First-principles data

Li5NBr2 (space group Immm) by B3LYP → calculated energy band gap 3.8 eV
CdMnO3 (space group I4/mcm) by TPSS (remark: not the ground state; doubtful: it includes the strain energy of another functional's geometry) → formation energy per atom -1.4 eV atom⁻¹